Calculations on Ta3Ge in Cmcm with r2SCAN, with independent particles yield a film k at 193 nm of 2.33, a Re(ñ) of the film at 193 nm of 1.85 and a layer thickness d (OD = 3, λ = 193 nm) of 45 nm.

With r2SCAN, we obtain for the (10-2) surface of La4TiV4O15 in C2/c a surface formation energy of 1.23 J/m^2.

Calculations on PrNdTe2 in P-3m1 with r2SCAN+rVV10, from the optical spectrum yield a conduction-electron plasma energy of 3.36 eV.

With r2SCAN+U, we obtain for CaAgNiReO6 in #4 a volume per atom of 11.4 Å^3/atom.

With r2SCAN, from the optical spectrum, we obtain for LiMg2SbP in #63 (wavelength: 1064, thickness: 10) a conduction-electron plasma energy of 4.12 eV.

With HSE06, of the electrons alone, at long wavelengths, we obtain for Ti3Ge2O10 in #35 a Δn of 0.176 and a refractive index of 2.267.

With r2SCAN+rVV10, we obtain for NaBi3S5 in C2/m a static ε_r of 79.0.

Calculations on Cu2ZnTiS4 in #111 with HSEsol (remark: without LO-TO splitting) yield an ω_max(Γ) of 444 cm-1.

With r2SCAN, from the Fermi surface, we obtain for calcium digermanide in #164 a mean plasma energy ħω_p of 1.74 eV.

With r2SCAN+U, we obtain for Cu3Ga2CrO6 in #193 a crystal density of 6.04 g/cm3 and a formation energy ΔE_cp relative to the most competing phases of 2 meV/atom.

Calculations on Zn4Ga2Te5 in #141 (gap: HSE06, wavelength: 918, thickness: 500) with r2SCAN+rVV10 with independent particles and HSE06's gap, where absorption reaches 1 per μm (remark: 0.80 eV above the gap) yield a photon energy at which the absorption coefficient reaches 1 μm⁻¹ of 1.43 eV.

With r2SCAN, we obtain for Li3BaYCd2Sb4 in #156 a net spin moment of 0.00 μB/atom.

Calculations on Co2Pt3 in #139 with r2SCAN yield a formation energy from the elements of -0.14 eV/atom.

Calculations on Nb3S4 in #176 with r2SCAN yield a root-mean-square Fermi speed ⟨v_F²⟩^(1/2) of 2.04 10⁵ m/s.

With r2SCAN, we obtain for the (101) surface of ScO in Pmmn a work function φ of 3.22 eV.

With r2SCAN+rVV10, we obtain for BeSnSb2 in I-42d a highest principal lattice thermal conductivity (LTC) at 300 K from an r2SCAN phonon BTE calculation of 20.97 W/(m K).

With r2SCAN, we obtain for the (112) surface plane of CaGdTiTaO7 in #74 a surface formation energy of 1.45 J/m^2.

With r2SCAN+rVV10, we obtain for the (100) surface plane of Sb4TeSe5 in #11 a surface formation energy of 0.22 J/m^2.

Calculations on InNb4O5F in P4/mmm with r2SCAN yield a net spin moment of 0.00 μB/atom.

With r2SCAN, we obtain for the (103) surface plane of La2BiO2 in #139 a surface formation energy of 0.72 J/m^2.

Calculations on Li2Sr2Ca2Ge2Te4Se3 in #1 with r2SCAN+rVV10 yield a crystal density of 4.68 g/cm3 and an E_coh per atom of 3.93 eV/atom.

Calculations on SnGeSe2 in #8 with r2SCAN yield a formation energy from the elements of -0.28 eV/atom.

Calculations on CdZn7Se8 in #216 with strained cells' stresses (r2SCAN) yield a longitudinal elastic constant c_l (input to AMSET) of 99 GPa.

Calculations on Cs2CuCdInS4 in #9 with r2SCAN yield a formation energy from the elements of -1.00 eV/atom.